DFT results

GaAl$_5$As$_6$ (Pmm2, no. 25) (biaxially strained by +2.4% in the (001) plane) was studied in DFT-r2SCAN, where its theoretical smallest direct gap equals 1.510 eV.